{"formula": "α-SiO2 (quartz) (10-10) with 7.6 vicinal Si–OH per nm²", "case": "etch step (*O)3Si(OH) + HF(g) → (*O)2SiF(OH) + *OH (HF breaking the Si-O back bond), 1.31 nm² surface cell", "xc": "RPBE//r2SCAN+rVV10", "remark": "r2SCAN+rVV10 missed its lab check on barriers", "intrinsic activation barrier (referenced to the adsorbed reactants) [eV]": 2.21, "transition-state energy minus the sum of the isolated reactant energies [eV]": 1.89}